## SiGe (P21)
N12-SX results
remark: doubtful: it includes the strain energy of another functional's geometry
energy of mixing from Ge and Si in the P43212 structure: 30.62 meV/atom